Simulation summary

compound; case; theory; remark; on-site force constant of Fe along the softest direction [eV/Å²]; intermediate principal on-site spring constant k_mid of iron [eV/Å²]; largest eigenvalue of the on-site force-constant matrix of Fe [eV/Å²]
GaN (gallium(III) nitride); iron interstitial, charge state +3, 5 unpaired electrons; PBEsol; -; 12.7; 18.0; 18.0
beta-gallia; iron-for-gallium substitution, octahedral Ga site, charge state +1, 2 unpaired electrons; PBEsol; sensitive to a small gap between the defect's levels; 25.3; 28.0; 31.2